{"compound": "Fd-3m LiGa(111) on R-3m CaUO4(01-12)", "method": "r2SCAN+rVV10", "smallest cross-interface atomic separation [angstrom]": 1.83, "interface dipole [eV]": -1.30}
{"compound": "Ibam SiS₂(010) with a Pm-3m PrMg(100) overlayer", "method": "r2SCAN+rVV10", "smallest cross-interface atomic separation [angstrom]": 2.46, "interface dipole [eV]": -2.52}
{"compound": "I-42d CuAlSe₂(110) with a P6₃/mmc Hf₂S(10-12) overlayer", "method": "r2SCAN+rVV10", "smallest cross-interface atomic separation [angstrom]": 2.60, "interface dipole [eV]": -0.51}
{"compound": "P-4m2 AlInP₂(001) [zincblende (100)] with a Pm-3m TmTl(100) overlayer", "method": "r2SCAN+rVV10", "smallest cross-interface atomic separation [angstrom]": 2.68, "interface dipole [eV]": -0.41}